compound; space group; theory; volume [Å³/atom]
BiGaP2O8; C2; DFT (r2SCAN); 15.1